crystal  space group  theory  remark  mean distance d_avg of the 4 nearest atoms from the Ni site [Å]
NiZnO2  Cm  GGA-PBEsol  not the ground state  1.928